Computed values

r2SCAN on HSE06 geometries run on monoclinic ZrO2 (P21/c), C on O's site next to a vacancy of O, charge -1, spin 1/2, on the O site with 4 Zr at a mean 2.21 Å and the O site with 3 Zr at a mean 2.09 Å, about C1 symmetry, nucleus: Zr with 6 O at 2.04 to 2.28 Å, with the most spin (remark: not checked against measurements) finished: quadrupolar coupling constant of ⁹¹Zr = -51.4 MHz